At the r²SCAN level, PtAuF6 [P-1, #2] shows a mean Pt Bader volume of 12.3 Å³, a mean Au Bader volume of 18.7 Å³ and a mean F Bader volume of 13.5 Å³.